Cu2MgGeSe4 (I-4) was studied in hybrid DFT (HSE06), where its electron effective mass equals 0.15 m_e.

BrCl (Cmcm) (+0.5% isotropic strain within the (100) plane) was studied in HSE06+D3, where its V/N equals 33 Å³ per atom.